Computed values

r2SCAN+rVV10 predicts that B2Al4N3Sb3 in P3m1 has a density of 4.652 g/cm³, an average nearest-neighbor distance of 2.046 Å, a lattice parameter a of 3.008 Å, a c of 24.45 Å and an average B-site bond length (first coordination sphere) of 1.706 Å.

PBE0 gives CaMnO3 in Pnma (spins ferromagnetic) a maximum atom-resolved spin moment of 2.909 μ_B. When CaMnO3 (perovskite, Pnma) is measured, the ordered moment is 2.7 μB (for Mn, 97% of Mn as Mn4+).

optB88-vdW gives GeSi3C4 in #156 (in the PbSi3C4 lattice) a calculated minimum direct band gap of 3.256 eV.

LDA (VWN) gives PbCdSSe in #160 (at p = 2 GPa) a directional harmonic mean hole mass ⟨1/m_h*⟩⁻¹ of 0.404 m₀.

PBEsol gives a two-dimensional crystal of InGaSSe (+0.75% equibiaxial in-plane strain) (remark: without LO-TO splitting) a highest phonon wavenumber at q = 0 (without LO–TO splitting) of 304 cm^-1.

LDA predicts that LiBSe2 in #156 (remark: doubtful: the gap is so narrow that the bands may be crossed or inverted) has a calculated minimum direct band gap of 0.064 eV.

rSCAN predicts that Ga2PAs in #156 (+1.6% (0001) biaxial strain) has a calculated bandgap of 1.04 eV. In the lab, unstrained GaP0.5As0.5 (alloy, F-43m) shows a band gap of 2.05 eV.

MACE-MPA-0 (machine-learned potential) predicts that Sn3GeSi2N8 in Pm (+1.5% biaxial strain in the (001) plane) has an energy difference ΔE with respect to the unstrained lattice of 4.115 meV/atom and an average in-plane normal stress (+ tensile, − compressive) of 3.123 GPa.

MACE-MPA-0 (machine-learned potential) gives Ba3CaTa2O9 in P-3m1 a ΔE_f of -3.20 eV atom⁻¹.

PBE predicts that Nb2O5 in #139 (remark: doubtful) has a CBM effective mass of 0.39 m₀. As measured, Nb2O5 (α) has an electron mass of 4 m_e (oxygen-deficient, n-type, Seebeck effect).

PET-MAD-S 1.6 (machine-learned potential) gives BiSbTe3 in Cc a lowest ω_opt(Γ) (< 0 if imaginary) of 30.00 cm^-1.

CHGNet 0.3.0 (machine-learned potential) gives Si2C3 in #119 (ε_[001] = +2.4%, uniaxial) a volume of 9.6 Å³ per atom.